Computed values

compound; system; functional; remark; Si 2p3/2 core-level shift relative to Si bonded to N and 3 C in gas-phase SiMe3(NHSiMe3) [eV]
bare AlN(10-10); "Si atom (bonded to N and 3 C; one of 2 alike) of intact adsorbed SiMe3(NHSiMe3), coverage 0.59 per nm²"; HSE06 ΔSCF on r²SCAN+rVV10 geometries; "not checked against measurements; at best metastable, as a reacted form is lower"; 0.70